Calculated properties

Compound; Symmetry; Method; Calculated E_gap [eV]
BaMg₂Bi₂; P3̄m1, No. 164; PBE0; 1.6